Calculated properties

[r2SCAN+rVV10] BeGeF4 in P21/m: exfoliation energy = 19.1 meV/Å²
[r2SCAN] RbNaSc2O4 in C2/m: net magnetic moment = 0.00 μB/atom
[r2SCAN] Tl5Tm2Bi3Te10 in C2/m: electronic permittivity by r2SCAN = 13.16
[r2SCAN+rVV10] ordered Mg0.5Hg0.25Zn0.25Po in Pmn21: bulk modulus = 36 GPa
[PBE0] Cs2NaTlH6 in Fm-3m: calculated band gap = 1.74 eV
[DD-r2SCANH with spin-orbit coupling] Tl3AlF6 in Fm-3m: calculated band gap = 5.83 eV
[r2SCAN] MgAlV3N5 in P3m1: formation energy = -1.27 eV/atom
[r2SCAN] Tl3U4O12 in P4/mmm: formation energy = -2.85 eV/atom
[HSE06] Ca2TiReO6 in P21/c: calculated band gap = 1.45 eV
[r2SCAN+rVV10] Rb3BP2 in C2/c: formation energy = -0.54 eV/atom
[r2SCAN] tetragonal KO2 in I4/mmm: density = 2.39 g/cm³, cohesive energy = 3.11 eV/atom; vs experimental value: density = 2.16 g/cm³ (298 K)
[r2SCAN] CsDyZnTe3 in Cmcm (remark: 4f moments left out): net magnetic moment = 0.00 μB/atom
[r2SCAN+U] FeTi2O4 in C2/c: net magnetic moment = 0.29 μB/atom
[r2SCAN+rVV10] La2MoN4 in P21: density = 6.02 g/cm³, cohesive energy = 6.11 eV/atom
[r2SCAN+rVV10] WOCl3 in P42/n: net magnetic moment = 0.00 μB/atom
[r2SCAN] Na2FeRuO6 in R3: formation energy = -1.45 eV/atom